First-principles data

compound; system; functional; remark; result
amorphous Ga-Zn-O with Ga:Zn = 2:1; "O atom (bonded to 3 Ga and 1 Zn; 2.76 Å from the defect) at interstitial H (charge +1; as a hydroxyl; nearest metals Ga at 2.4 Å, Ga at 2.5 Å, Zn at 2.5 Å, Ga at 2.6 Å and Ga at 3.4 Å)"; r²SCAN; "not checked against measurements; a learned potential made the glass; includes a lasting rearrangement of the glass; without the cell's charged background, about 0.2 eV higher per unit of positive charge; with the core hole its sign may differ"; "initial-state contribution to the O 1s binding energy shift from the average over O atoms in the defect-free film -0.46 eV; initial-state chemical shift of the O 1s XPS binding energy from the same atom's defect-free value -0.24 eV"
H interstitial in amorphous In-Al-Zn-O (In:Al:Zn = 3:1:2); mean over sites; DD-PBE0; "a learned potential made the glass; not checked against measurements; in r2SCAN it would probably ionise first at some sites"; lowest E_m for one H jump from metal to metal, charge -1 0.75 eV